Calculated properties

Q: What does r2SCAN+rVV10 give for w-Zn0.67Mg0.33O with 2.08% Ce and 2.08% compensating vacancies on the cation sublattice (stress-free, one quasi-random Zn30Mg16CeO48 cell)?
A: The mean Bader charge of Ce is 2.33 e.